DFT results

(010)-oriented wurtzite-derived zinc titanium nitride surface, t_film = 16.2 Å; HLE16; ionization energy 5.6 eV
(100)-oriented Zr₂PdSe₆ surface (space group C2/m), t_film = 9.9 Å; HSE06 (remark: doubtful: this k-mesh is coarse for a metal); ionization energy 5.1 eV
(11-20)-oriented Cd₂HgS₃ surface (space group P3m1), t_film = 4.1 Å; SCAN; ionization energy 6.1 eV
W₂S₃Te (space group C2/m), sheet, 1 ML; r²SCAN+SOC (remark: doubtful); ionization energy 5.8 eV
TiSnS₃Se, V_S× center (site 4 of 6) in a sheet, 36-atom simulation cell; r²SCAN+rVV10 (remark: doubtful); ionization energy 5.7 eV
InGaSeTe, sheet; r2SCAN (remark: doubtful); ionization energy 5.6 eV
(11-20)-oriented LaZrSbO₆ surface (space group P312), t_film = 5.4 Å; r2SCAN; ionization energy 6.8 eV
(010)-oriented Ag₂Cu₂TeO₆ surface (space group C2/m), t_film = 13.2 Å; HSEsol (remark: not the ground state; doubtful: this k-mesh is coarse for a metal); ionization energy 6.1 eV
Cu2ZnGeS2Se2 (space group Pmn21), (110) surface, 10.0 Å film; PBEsol; ionization energy 5.0 eV
(110)-oriented chalcopyrite CuBSe₂ surface, t_film = 5.6 Å; HSE06; ionization energy 6.0 eV
(001)-oriented orthorhombic calcium zirconate surface, t_film = 8.3 Å; HSE03; ionization energy 6.7 eV
TiSn₂Pt₂Se₁₀, sheet; HSE12+SOC; ionization energy 6.3 eV